Simulation summary

crystal & method & result \\
\hline
oxygen chemisorbed on a one-atom-thick aluminum overlayer on the (0001) face of rhenium & r²SCAN (VASP, four layers) & adsorption energy of oxygen at a coverage of 1/4 ML -4.73 eV; differential O adsorption energy from 1/4 to 1/2 ML -4.44 eV; E_ads(O) from 1/2 to 1 ML -4.97 eV; ΔWF at 1/4 ML coverage 0.41 eV \\
O jump along Si(0)-Si(2+)-O in model B of the SiO2/Si(001) interface (entry 35, Si-Si bond length 2.42 Å, Si-O-Si bond angle 145°) with a net charge of +1 & HSE06 (CP2K, on a learned potential's structure) & formation energy ΔEf w.r.t. the atom in c-Si and a host carrying the same net charge -1.72 eV; migration barrier height ΔEm 6.13 eV \\
S substituting for Si in plane 1 (site 1, 1 Ti, 2 Ge and 2 Si neighbors) of the amorphous Ti0.50(Si,Ge)0.50/Si0.5Ge0.5 interface (wide sample 3) & PET-MAD (a learned potential, unrelaxed) & segregation energy relative to the bulk -1.16 eV \\
the reaction of HF with F2(H3C)Si-OCF3 & MP2 (PySCF, basis: jun-cc-pV(Q+d)Z) & activation energy barrier 1.047 eV; energy of reaction (ΔrE) -0.424 eV \\
O-decorated Σ11(332) boundary in Mo (interstitial position 1) & r2SCAN meta-GGA & segregation energy normalized by the number of defects -2.45 eV; GB excess volume 0.406 angstrom; area-specific resistance 1.066 fΩ m² \\
O/Ni(111) at +4% strain & PET-MAD (a learned potential) & adsorption energy of oxygen at a coverage of 1/4 ML -3.76 eV; differential O adsorption energy from 1/4 to 1/2 ML -3.00 eV; E_ads(O) from 1/2 to 1 ML -1.44 eV; ω⊥ of adsorbed O at θ = 1/4 ML 496 cm^-1 \\
Si hopping along Si¹⁺-Si¹⁺-O at a Si(110)/SiO2 interface, model D (entry 17: Si-Si 2.40 Å, Si-O-Si 128°) & PET-MAD (a learned potential) & reaction energy ΔE for the diffusion step -1.60 eV; migration barrier height ΔEm 2.04 eV \\
Cu Σ5(100) twist GB containing two vacancies (one at the expanded site, one at the compressed site) & PET-MAD (a learned potential, grain ang: 12.5, relaxed ang: 9) & segregation energy normalized by the number of defects -0.358 eV; grain boundary energy per unit area 1.66 J/m²; GB excess volume 0.761 angstrom \\
a Σ3(112) grain boundary in Cu with S for its tight atom, in a 2-fold cell & PET-MAD (a learned potential) & segregation energy normalized by the number of defects -0.28 eV; GB excess volume 0.608 angstrom \\
chemisorbed oxygen on two monolayers of Ir on Pd(111) at -5% strain & r²SCAN (VASP, free layers: 2, k points: 12, layers: 4, spin orbit: False) & adsorption energy of oxygen at a coverage of 1/4 ML -1.63 eV; differential O adsorption energy from 1/4 to 1/2 ML -1.25 eV; ΔWF at 1/4 ML coverage 0.33 eV; ω⊥ of adsorbed O at θ = 1/4 ML 547 cm^-1 \\
O/Mg(1 ML)/Cd/Mg(0001) system subjected to -0.5% strain & PET-MAD (a learned potential) & adsorption energy of oxygen at a coverage of 1/4 ML -5.38 eV; differential O adsorption energy from 1/4 to 1/2 ML -5.62 eV; E_ads(O) from 1/2 to 1 ML -5.84 eV; ω⊥ of adsorbed O at θ = 1/4 ML 146 cm^-1 \\
P hopping along Si⁰-Si³⁺-NH(for O) at a Si(110)/SiO2 interface, model A (entry 43: Si-Si 2.37 Å, Si-O-Si 145°) at +1.5% strain with charge +1 & r²SCAN (CP2K, relaxed, test path: True) & reaction energy ΔE for the diffusion step 1.54 eV; migration barrier height ΔEm 1.66 eV \\